Simulation summary

According to DD-r²SCAN, a Si_Y center in cubic Y2O3 (Ia-3, no. 206) (on Y bonded to 6 O at 2.28 Å on average, magnetization 1 μB per cell at charge 0 and 0 μB per cell at charge -1, not the lowest-energy form at charge -1) (remark: one charge is never the lowest (negative U)) has a generalised configuration coordinate offset ΔQ between the 0 and -1 charge states of 2.51 amu^½ Å and a maximum ionic displacement between the 0 and -1 charge states of 0.15 angstrom. According to r²SCAN on r²SCAN+rVV10 geometries, a C atom (in CHO; bonded to H and O, and to N of the surface) of reacted HCOOH (split into OH (on Si) and CHO (on N and Si)) on bare β-Si3N4(0001) (coverage 0.67 per nm²) (remark: the surface is metastable, as it has a lower form; other products may be lower) has an initial-state Bader charge of C (no core hole) of 1.39 e. According to r²SCAN molecular dynamics, the recoil ejection of O from the surface of fluorinated rutile SnO2(110), with 4.7 terminal F and 4.7 bridging F per nm² (outward normal impulse on the oxygen atom, bound to the surface via 3 tin neighbors and recessed 2.02 Å from the highest atom, recoil energy 9.171 eV, one trajectory in a 1.29 nm² cell at 0 K) has a site-projected magnetic moment of the O (atomic spheres) at 5.19 fs of 0.00 Bohr magnetons, a site-projected magnetic moment of the O (atomic spheres) at 10.84 fs of 0.00 Bohr magnetons, a site-projected magnetic moment of the O (atomic spheres) at 16.76 fs of 0.00 Bohr magnetons, a site-projected magnetic moment of the O (atomic spheres) at 27.05 fs of 1.31 Bohr magnetons, a site-projected magnetic moment of the O (atomic spheres) at 40.04 fs of 1.49 Bohr magnetons and a site-projected magnetic moment of the O (atomic spheres) at 54.34 fs of 1.58 Bohr magnetons. At the HSE06 on r²SCAN geometries level, an O atom (neighbours Ga at 1.84 Å (which has 4 O), Zn at 1.90 Å (3 O), Zn at 1.95 Å (4 O); 2.86 Å from the defect) at an O vacancy (charge 0; the missing O was bonded to 4 Zn; nearest metals Zn at 1.6 Å, Zn at 1.7 Å, Zn at 1.7 Å, Zn at 2.0 Å and Zn at 3.1 Å) in amorphous ternary oxide containing gallium and zinc in a mole ratio of 1 to 5 (remark: such values missed their lab check; a learned potential made the glass) shows a ¹⁷O quadrupole coupling constant (C_Q) of 3.66 MHz and an EFG asymmetry parameter η of 0.81. According to optB86b-vdW on r²SCAN geometries, a Ru_Al center in OsAl (Pm-3m, no. 221) (chemical-potential range limited by precipitation of the pure elements or by vacancies forming spontaneously, without other compounds as competing phases) (remark: not checked against measurements) has a Ru impurity formation energy in the Os-rich limit, referenced to bulk Ru of 1.28 eV and a Ru impurity formation energy in the Al-rich limit, referenced to bulk Ru of 2.02 eV. According to LAK on r²SCAN geometries, an O atom (neighbours Zn at 2.02 Å (which has 5 O), Zn at 2.05 Å (5 O), In at 2.23 Å (5 O), In at 2.31 Å (6 O); 2.51 Å from the defect) at an O vacancy with one H 2.0 Å away (charge -1; as H on metal; the missing O was bonded to 3 In and 1 Zn; the metals nearest to the vacant site are Zn at 1.5 Å, In at 2.0 Å, In at 2.3 Å, In at 2.8 Å and In at 3.0 Å) in amorphous ternary oxide containing indium and zinc in a mole ratio of 1 to 1 (remark: such values missed their lab check; a learned potential made the glass; it may ionize in a larger cell; metals trap two of the electrons, and in HSE06 such forms are almost never as stable as charge +1) has a ¹⁷O quadrupole coupling constant (C_Q) of 3.34 MHz and an EFG asymmetry parameter η of 0.46. At the HSE06 on r²SCAN geometries level, an O atom (bonded to 4 In; 2.79 Å from the defect) at an O vacancy (charge +2; the missing O was bonded to 2 In and 1 Ga; nearest metals In at 2.5 Å, Ga at 2.6 Å, In at 2.6 Å, In at 3.2 Å and In at 3.5 Å) in a-InGaZnO (In:Ga:Zn = 4:1:1) (remark: such values missed their lab check; a learned potential made the glass) shows a ¹⁷O quadrupole coupling constant (C_Q) of -2.57 MHz. According to r²SCAN on HSE06 geometries, S on O's site next to S on O's site in monoclinic HfO2 (P21/c) (charge +1, spin 1/2, on the O site with 3 Hf at a mean 2.08 Å and the O site with 3 Hf at a mean 2.08 Å, about C1 symmetry, nucleus: O with 4 Hf at 2.14 to 2.26 Å, 2.97 Å from the atom with the most spin) (remark: this charge is never the stable one; the sign means little, as η is near 1) has a quadrupolar coupling constant χ of oxygen-17 of -0.62 MHz. According to r²SCAN+rVV10, the band of the C-C stretch of CH3 bonded to C (mixed with the rock of CH3 bonded to C; skeletal bend at C bonded to three C and N; the highest in wavenumber of 3 such; 4 modes per cell) at the reacting site after the step Si-H* + Mo(NtBu)2(NMe2)2 → Si-Mo(NtBu)2(NMe2)* + HNMe2 on dimerized Si(100) slab (2×1 reconstruction, one terminal H per dimer atom) (simulation cell of 1.2 nm²) (remark: not checked against measurements; the product may have lower forms) has an out-of-plane IR intensity per cell of 10 km/mol. According to r²SCAN-D4/SMD//B3LYP-D4, the aqueous cleavage of the Si-Si bond of SiF3-Si(SiH3)2GeH3 (a cluster model of SiGe) by HF (3 further explicit waters, etchant at 1 mol/L, associative path) (remark: this method missed its lab check; B3LYP-D4 and ωB97M-V disagree, so the saddle may be misplaced) has a Gibbs free energy of activation ΔG‡ at 25 °C for the greatest climb from the reactants or any previously reached minimum of 82.4 kJ mol⁻¹ and a lg(k/s⁻¹) per bond from Eyring theory at 25 °C and c(etchant) = 1 mol/L of -1.6. At the TASK level, an interstitial H atom near the interface of SiO2 with GaN(1-100) (distance to interface 1 = 2.1 Å, in a-SiO2, CN(O) = 1 at q = +1, CN(Ga) = 1 at q = -1) (remark: one site in one model; shallow levels aren't counted; its depth differs with its charge) shows a preferred charge state in the p-type limit (Fermi level at the GaN VBM) of 1 e and an equilibrium charge state with EF at the conduction band edge of GaN of -1 e. According to RPBE on rescaled r²SCAN geometries, a freestanding nanowire (growth direction [001], diameter 0.77 nm) of Pt2Si (I4/mmm, no. 139) (Pt12Si6 per period, 18 atoms in total) (remark: not checked against measurements; run without spin, though it may be magnetic) has a formation energy per atom relative to the parent bulk crystal at 0 K of 0.758 eV per atom and an effective surface energy γ_eff at 0 K (excess energy per nominal area) of 1.48 J/m2. According to PBEsol on HSE06 geometries, Zn on Al's site next to a vacancy of N in wurtzite AlN (P63mc) (charge -1, spin 1/2, about Cs symmetry, nucleus: N with 4 Al at 1.87 to 1.91 Å, 4.84 Å from the atom with the most spin, mean of 2 alike) has an isotropic part of the nitrogen-14 hyperfine tensor of 16.0 MHz, a nitrogen-14 anisotropic hyperfine parameter (A∥ − a)/2 of 1.50 MHz, a quadrupolar coupling constant CQ for nitrogen-14 of 0.16 MHz and a net spin within the atom's Voronoi cell of 0.039 electrons. At the PBEsol + non-self-consistent spin-orbit coupling on rescaled r²SCAN geometries level, a freestanding 5.12-nm-thick (111)-oriented thin film of Ir (Fm-3m, no. 225) (23-monolayer film, J ∥ [10-1], 300 K) (remark: not checked against measurements) shows a Sharvin conductance per unit width with EF shifted by -0.2 eV of 111 G₀/nm, a Sharvin conductance per unit width with EF shifted by -0.1 eV of 109 G₀/nm, a Sharvin conductance per unit width with EF shifted by +0.1 eV of 108 G₀/nm and a Sharvin conductance per unit width with EF shifted by +0.2 eV of 110 G₀/nm. According to r²SCAN+rVV10, the band of the wag of CH2 bonded to two Mo and N (mixed with the rock of CH3 bonded to N; one mode per cell) at the reacting site after the step NMe2* → MeN=CH2* + H* (earlier: NMe2 is adsorbed alone) on bare Mo(110) (1.1 nm² cell) (remark: not checked against measurements; the product may have lower forms) has an out-of-plane IR intensity per cell of 0.0 km/mol. At the r²SCAN+rVV10//rev-vdW-DF2 level, atomic Cl adsorbed on Si-terminated CoSi2(111) precovered with 2.7 Me-amd per nm² (1.49 nm² cell, Me-amd: N,N'-dimethylacetamidinate) (remark: the same calculation in rev-vdW-DF2 missed its lab check on clean surfaces; the layer rearranges into a lower form than its reference; the layer has a lower arrangement that the search missed; the clean surface's cell may differ in width) shows an adsorption energy relative to that on the clean surface (positive = destabilized) of -0.42 eV.